{"compound": "pirquitasite (Ag₂ZnSnS₄)", "space_group": "I4̄", "method": "r2SCAN meta-GGA", "K0 [GPa]": 62}
{"compound": "Ca₃La₃Pt₄", "space_group": "R3̄", "method": "r²SCAN+rVV10", "K0 [GPa]": 60}
{"compound": "Cu₃Au₄", "space_group": "I4/mmm", "method": "r2SCAN meta-GGA", "K0 [GPa]": 154}
{"compound": "YAl", "space_group": "Cmcm", "method": "r2SCAN meta-GGA", "K0 [GPa]": 64}
{"compound": "K2NiF4-type Sr₂TiO₄", "method": "r²SCAN+U", "K0 [GPa]": 139}
{"compound": "NaU₃O₈", "space_group": "P6̄2m", "method": "r2SCAN meta-GGA", "K0 [GPa]": 171}
{"compound": "AcZnGa₃", "space_group": "I4mm", "method": "r²SCAN+rVV10", "K0 [GPa]": 75}
{"compound": "ScAlB₃", "space_group": "Cmcm", "method": "r2SCAN meta-GGA", "K0 [GPa]": 189}